Compound, Space group, System, Method, Remark, Result
"Ge atom on the Ga site of a Ga dangling bond backed by three N, near the interface of SiO2 on the polar faces of Al0.25Ga0.75N", -, "0.6 Å into the Al0.25Ga0.75N from interface 1, the metal face, (0001), of Al0.25Ga0.75N against SiO2", DFT-HSE06, one site in one model, "total spin magnetization in charge state +1 1 μB; Ge–N bond length, the shortest bond of the Ge atom, in charge state +1 1.908 angstrom; atomic charge of Ge in the intrinsic atomic orbital basis, charge state +1 1.00 e; largest atomic Hirshfeld spin population, on Ge, charge state +1 0.53 μB"
Si2Ti, No. 70, "freestanding (010) thin film (t = 1.24 nm), with a the shortest axis and c the longest, 18 atomic layers, both faces Si-terminated and cut 0.72 Å above the next Ti layer, with 4.9 H atoms/nm² adsorbed in an ordered layer on the top face", RPBE on rescaled r²SCAN geometries, not checked against measurements, "adsorption energy per H atom relative to ½ H2 (negative = bound, no ZPE) -0.24 eV"